Calculated properties

ωB97M-V without VV10//ωB97X-D3(BJ) predicts that gaseous LaCl2(NCO) (name: dichloro(isocyanato)lanthanum) (remark: not checked against measurements) has a mean static electronic polarizability of 14.1 Å³. ωB97M-V without VV10//ωB97X-D3(BJ) predicts that gaseous YI2 (name: yttrium diiodide) (remark: not checked against measurements) has a mean static electronic polarizability of 22.3 Å³. ωB97M-V without VV10//ωB97X-D3(BJ) gives gaseous GeCl4(NMe3) (name: tetrachloro(trimethylamine)germanium) (remark: not checked against measurements) a mean static electronic polarizability of 19.8 Å³. ωB97M-V without VV10//ωB97X-D3(BJ) gives gaseous SiCl2(OH)2 (name: dichlorodihydroxysilane) (remark: not checked against measurements) a mean static electronic polarizability of 8.68 Å³. ωB97M-V without VV10//ωB97X-D3(BJ) predicts that gaseous GaMe2Cl (name: chlorodimethylgallium) (remark: not checked against measurements) has a mean static electronic polarizability of 10.2 Å³. ωB97M-V without VV10//ωB97X-D3(BJ) gives gaseous SiH2(NCO) (name: dihydrido(isocyanato)silicon) (remark: not checked against measurements) a mean static electronic polarizability of 8.04 Å³. ωB97M-V without VV10//ωB97X-D3(BJ) predicts that gaseous SnMe3(vinyl) (name: trimethyl(vinyl)tin) (remark: not checked against measurements) has a mean static electronic polarizability of 15.5 Å³. ωB97M-V without VV10//ωB97X-D3(BJ) gives gaseous CuMe (name: methylcopper) (remark: not checked against measurements) a mean static electronic polarizability of 6.79 Å³. ωB97M-V without VV10//ωB97X-D3(BJ) predicts that gaseous Co(NO) (name: nitrosylcobalt) (remark: not checked against measurements; a ground state's spin is unsure; spin-contaminated; lacks the spin-orbit correction) has a mean static electronic polarizability of 10.4 Å³. ωB97M-V without VV10//ωB97X-D3(BJ) predicts that gaseous Al(SiH3)Cl2 (name: dichloro(silyl)aluminium) (remark: not checked against measurements) has a mean static electronic polarizability of 12.7 Å³. ωB97M-V without VV10//ωB97X-D3(BJ) gives gaseous ZrI2 (name: zirconium diiodide) (remark: not checked against measurements) a mean static electronic polarizability of 19.2 Å³. ωB97M-V without VV10//ωB97X-D3(BJ) gives gaseous SiMe(OEt)2 (name: diethoxo(methyl)silicon) (remark: not checked against measurements) a mean static electronic polarizability of 15.5 Å³. ωB97M-V without VV10//ωB97X-D3(BJ) predicts that gaseous Si(vinyl)F2 (name: difluoro(vinyl)silicon) (remark: not checked against measurements) has a mean static electronic polarizability of 8.00 Å³. ωB97M-V without VV10//ωB97X-D3(BJ) predicts that gaseous Mo(NH3) (name: amminemolybdenum) (remark: not checked against measurements; a ground state's spin is unsure) has a mean static electronic polarizability of 18.1 Å³. ωB97M-V without VV10//ωB97X-D3(BJ) predicts that gaseous TiCp(NMe2) (name: (cyclopentadienyl)(dimethylamido)titanium) (remark: not checked against measurements) has a mean static electronic polarizability of 18.8 Å³. ωB97M-V without VV10//ωB97X-D3(BJ) predicts that gaseous ReCl2 (name: rhenium dichloride) (remark: not checked against measurements) has a mean static electronic polarizability of 10.3 Å³.